r²SCAN molecular dynamics run on cubic CSi in F-43m, C knock-on, bonded to 4 Si, 184-atom cell at 0 K, kicked along [-0.08 -1 -0.75], 33° from pointing at a bonded neighbour, on a line that passes 0.5 Å from the C atom 3.0 Å ahead, one trajectory after a recoil of 35.7 eV finished: number of vacant C sites left = 1, number of vacant Si sites left = 0.00, number of atoms left out of place (interstitial, shifted or on another element's site) = 2, number of atoms that took a like atom's site = 0.00, final distance of the struck atom from its site = 4.8 Å